Calculated properties

[G0W0@r2SCAN (with r2SCAN's spin-orbit coupling added)] double perovskite NaCa2IO6: computed minimum direct band gap (G0W0+SOC) = 5.92 eV, lowest direct bandgap relative to the fundamental bandgap (one-shot GW with spin-orbit interaction) = 0.13 eV
[G0W0@r2SCAN (with r2SCAN's spin-orbit coupling added)] Li4Re2O9 (#165): computed minimum direct band gap (G0W0+SOC) = 4.61 eV, lowest direct bandgap relative to the fundamental bandgap (one-shot GW with spin-orbit interaction) = 0.02 eV
[G0W0@r2SCAN (with r2SCAN's spin-orbit coupling added)] Y2O2(O2) (#152): computed minimum direct band gap (G0W0+SOC) = 6.76 eV, lowest direct bandgap relative to the fundamental bandgap (one-shot GW with spin-orbit interaction) = 0.20 eV
[G0W0@r2SCAN (with r2SCAN's spin-orbit coupling added)] Ba3TiO4(O2) (#161): computed minimum direct band gap (G0W0+SOC) = 6.19 eV, lowest direct bandgap relative to the fundamental bandgap (one-shot GW with spin-orbit interaction) = 0.00 eV
[G0W0@r2SCAN (with r2SCAN's spin-orbit coupling added)] corundum-type In2O3 (R-3c): computed minimum direct band gap (G0W0+SOC) = 3.03 eV, lowest direct bandgap relative to the fundamental bandgap (one-shot GW with spin-orbit interaction) = 0.04 eV
[G0W0@r2SCAN] α-trisilicon tetranitride: computed minimum direct band gap (G0W0+SOC) = 7.08 eV, lowest direct bandgap relative to the fundamental bandgap (one-shot GW with spin-orbit interaction) = 0.07 eV
[G0W0@r2SCAN] scandium sesquioxide (#167): computed minimum direct band gap (G0W0+SOC) = 6.96 eV, lowest direct bandgap relative to the fundamental bandgap (one-shot GW with spin-orbit interaction) = 0.15 eV
[G0W0@r2SCAN (with r2SCAN's spin-orbit coupling added)] Ba3TiO5 (#161): computed minimum direct band gap (G0W0+SOC) = 4.98 eV, lowest direct bandgap relative to the fundamental bandgap (one-shot GW with spin-orbit interaction) = 0.00 eV